tetragonal InCoSc₂ (space group #123), wavelength: 633, thickness: 10
functional: PBEsol
colour coordinate b*: -2
chroma in the L*a*b* color space: 3
integrated solar absorptance A_sol of an optically flat surface: 45 %
daylight transmittance at a film thickness of 10 nm: 23 %
hyperbolic bandwidth: 0.00 eV
reflectance difference between polarizations at 633 nm: 3 points

monoclinic AgLa₃O₆ (space group #10)
functional: r2SCANh, of the electrons alone, at long wavelengths
birefringence: 0.351
refractive index n: 2.202

trigonal WTiZnBa₃O₉ (space group #156)
functional: r2SCANh
enthalpy of formation: -2.94 eV atom⁻¹

trigonal NiNaIO₆ (space group #149), (21̄1̄1) facet, no spin
functional: r2SCAN+U
remark: may be polar
specific surface energy: 1.06 J m-2